Computed values

Sn3Bi2 (space group #224) (1 GPa) was studied in LDA (remark: doubtful: the k-mesh, or the interpolation on it, may be too coarse), where its N(E) within ~0.2 eV of EF equals 0.311 states/eV per atom. Within PBE, ScZn5 (space group P6/mmm) is found to have a N(E) within ~0.2 eV of EF of 0.386 states/eV per atom. Within r2SCAN, rock-salt ScS is found to have a N(E) within ~0.2 eV of EF of 0.517 states/eV per atom and a mean carrier speed at the Fermi energy of 7.476 10⁵ m/s. Within PBEsol, Ti2MoFe (space group #10) is found to have a N(E) within ~0.2 eV of EF of 1.090 states/eV per atom, a mean carrier speed at the Fermi energy of 3.198 10⁵ m/s, a maximum local spin moment of 0.000 Bohr magnetons and a spin polarization P close to the Fermi level of -2.07 %.